Simulation summary

DFT (r2SCAN) gives substitutional titanium on the yttrium site in Ba₂CaTe₄Y [P2/m] (site fraction 1/4) a near-Fermi-level density of states (DOS, window half-width ≈ 0.4 eV) of 0.305 states/eV per atom, a degree of spin polarisation around E_F of 12.94 %, a net spin magnetisation per cell of 2.256 μB and a largest local magnetic moment (spin contribution) of 2.013 μB.
HISS predicts that substitutional aluminum on the zinc site in La₂PdZn [P2₁/m] (site fraction 1/8) has a near-Fermi-level density of states (DOS, window half-width ≈ 0.4 eV) of 0.701 states/eV per atom.